With r2SCAN meta-GGA, we obtain for ErYIr₂ [Fm-3m] (remark: 4f moments left out; the magnetic order is undecided) a largest atomic moment of 0.21 μB, a magnetisation of 0.00 T, a size of the spin polarisation at Fermi level of 0.0 % and a lead of parallel spins over the best other order of -3 meV per magnetic atom.

With r2SCAN meta-GGA, we obtain for Ba₂ZnO₂Te [P4/mmm] a density of 6.22 g/cm³ and a cohesive energy of 4.38 eV/atom.

Calculations on K₃LuSi₂O₇ [P6₃/mmc] with r2SCAN meta-GGA yield a formation energy of -2.94 eV/atom.

With r2SCAN meta-GGA, we obtain for Sn(TeO₃)₂ [P-3] a formation energy of -1.23 eV/atom.